compound & system & method & remark & result \\
\hline
β-Si3N4(10-10) with 4.5 NH2 and 4.5 NH per nm² & band of the antisymmetric N-H stretch of weakly hydrogen-bonded NH2 bonded to Si (one mode per cell) at the reacting site after the step N-H* + HfCl4 → N-HfCl3* + HCl, 1.3 nm² cell & DFT-PBEsol & not checked against measurements; the product may have lower forms & absolute IR intensity A per cell (E-field perpendicular to the surface) 0.0 km/mol \\
hydroxylated α-Al2O3(0001) (15.3 bridging OH/nm²) & band of the Al-O stretch of OH bonded to two Al and Hf (one mode per cell) at the reacting site before the step O-H* + O-Hf(OH)3* → (O)2Hf(OH)2* + H2O (earlier: HfCl4 binds at O-H and loses Cl as HCl, then H2O replaces the grafted group's Cl with OH, releasing HCl (three times)), 1.4 nm² cell & DFT-PBEsol & not checked against measurements; less sure, as it couples to atoms that were held; rough, from few k-points & infrared intensity per cell, sum of the two in-plane polarizations 470 km/mol \\
otherwise H-terminated Si(110) & band of the bend of SiH bonded to two Cl and Ge (the higher in wavenumber of 2 such; one mode per cell) at the reacting site after the step SiHCl3(g) → SiHCl2* + Cl* (at two bonded surface atoms (bare Ge and bare Ge)), 1.3 nm² cell & DFT-PBEsol & not checked against measurements; the product may have lower forms & absolute IR intensity A per cell (E-field perpendicular to the surface) 0.5 km/mol \\
clean hexagonal La2O3(0001) & band of the symmetric N-C stretch of CH3 bonded to N (one mode per cell) at the reacting site after the step SiMe3(NMe2) → SiMe3* + NMe2*, 1.2 nm² cell & DFT-PBEsol & not checked against measurements; the product may have lower forms; rough, from few k-points & infrared intensity per cell, sum of the two in-plane polarizations 35 km/mol \\
amorphous InGaZnO4 surface with 6.9 OH groups per nm² & band of the Si-N stretch of NH bonded to C and Si (mixed with the rock of SiH2 bonded to N and O; one mode per cell) at the reacting site before the step O-H* + O-SiH2(NHtBu)* → (O)2SiH2* + tBuNH2 (earlier: SiH2(NHtBu)2 binds at O-H and loses NHtBu as tBuNH2), 1.2 nm² cell & rev-vdW-DF2 & not checked against measurements; one small patch, and a learned potential made the glass & absolute IR intensity A per cell (E-field perpendicular to the surface) 4.9 km/mol \\
Q³ α-cristobalite SiO2(101) surface (4.9 SiOH nm⁻²) & band of the bend of CH bonded to two C (mixed with the C-C stretch of CH bonded to two C; the highest in wavenumber of 8 such; one mode per cell) at the reacting site after the step O-H* + SiPh(OMe)3 → O-SiPh(OMe)2* + MeOH, 1.6 nm² cell & rev-vdW-DF2 & not checked against measurements; the product may have lower forms & absolute IR intensity A per cell (E-field perpendicular to the surface) 6.4 km/mol \\
pristine Rh(111) & band of the C-H stretch of CH3 bonded to N (the lower in wavenumber of 2 such; 2 modes per cell) at the reacting site after the step SiMe3(NMe2) → SiMe3* + NMe2*, 1.0 nm² cell & rev-vdW-DF2 & not checked against measurements; the product may have lower forms & absolute IR intensity A per cell (E-field perpendicular to the surface) 1.2 km/mol \\
clean p(2×2)-reconstructed Ge(100) surface with asymmetric dimers & band of the C-H stretch of CH3 bonded to N (the higher in wavenumber of 2 such; 2 modes per cell) at the reacting site after the step SiMe3(NMe2) → SiMe3* + NMe2*, 1.3 nm² cell & DFT-PBEsol & not checked against measurements; the product may have lower forms; rough, from few k-points & infrared intensity per cell, sum of the two in-plane polarizations 130 km/mol \\
pristine Mo(110) & band of the skeletal bend at CH bonded to two C and two Mo (2 modes per cell) at the reacting site after the step RuCp2 → Ru(C5H5)* + C5H5*, 1.1 nm² cell & r2SCAN+rVV10 & not checked against measurements; the product may have lower forms & absolute IR intensity A per cell (E-field perpendicular to the surface) 0.1 km/mol \\
hydroxyl-terminated bixbyite Y2O3(111) with 3.1 bridging OH groups per square nanometer & band of the O-H stretch of OH bonded to three Y (one mode per cell) at the reacting site after the step O-H* + MoO2Cl2 → O-MoO2Cl* + HCl, 1.9 nm² cell & r2SCAN+rVV10 & not checked against measurements; the product may have lower forms & absolute IR intensity A per cell (E-field perpendicular to the surface) 19 km/mol \\
hydroxylated β-Ga2O3(010) (5.8 terminal OH/nm², 5.8 bridging OH/nm²) & band of the Ga-O stretch of OH bonded to Ga (mixed with the antisymmetric Ga-O stretch of OH bonded to two Ga; the 3rd highest in wavenumber of 3 such; 2 modes per cell), 1.4 nm² cell & DFT-PBEsol & not checked against measurements & absolute IR intensity A per cell (E-field perpendicular to the surface) 6.2 km/mol \\
pristine Ir(111) & band of the C-H stretch of CH bonded to two C and Ir (the higher in wavenumber of 2 such; 4 modes per cell) at the reacting site after the step RuCp2 → Ru(C5H5)* + C5H5*, 1.0 nm² cell & r2SCAN+rVV10 & not checked against measurements; the product may have lower forms & absolute IR intensity A per cell (E-field perpendicular to the surface) 1.8 km/mol \\
saturated AlN(10-10) with one Al–OH bond per topmost Al and one N–H bond per topmost N & band of the bend of OH bonded to Al and Hf (the higher in wavenumber of 2 such; one mode per cell) at the reacting site after the step O-H* + HfCl4 → O-HfCl3* + HCl, 0.9 nm² cell & DFT-PBEsol & not checked against measurements; the product may have lower forms & absolute IR intensity A per cell (E-field perpendicular to the surface) 47 km/mol \\
pristine W(110) & band of the rock of CH3 bonded to C (mixed with the C-C stretch of CH3 bonded to C; the lower in wavenumber of 2 such; one mode per cell) at the reacting site after the step EtSH → SEt* + H* (EtSH dissociates at a bond to H), 1.1 nm² cell & DFT-PBEsol & not checked against measurements; the product may have lower forms & absolute IR intensity A per cell (E-field perpendicular to the surface) 7.5 km/mol \\
adsorbate-free monoclinic ZrO2(-111) & band of the Zr-O stretch of O bonded to Mo and Zr (mixed with the Mo-O stretch of O bonded to Mo and three Zr; Mo-Cl stretch of Cl bonded to Mo; one mode per cell) at the reacting site after the step MoO2Cl2 → MoO2Cl* + Cl*, 1.3 nm² cell & r2SCAN+rVV10 & not checked against measurements; the product may have lower forms & absolute IR intensity A per cell (E-field perpendicular to the surface) 29 km/mol \\
adsorbate-free GaN(10-10) & band of the umbrella of CH3 bonded to N (mixed with the antisymmetric deformation of CH3 bonded to N; antisymmetric deformation of CH3 bonded to Si; the higher in wavenumber of 2 such; one mode per cell) at the reacting site after the step SiMe3(NMe2) → SiMe3* + NMe2*, 1.0 nm² cell & r2SCAN+rVV10 & not checked against measurements; the product may have lower forms & absolute IR intensity A per cell (E-field perpendicular to the surface) 0.4 km/mol \\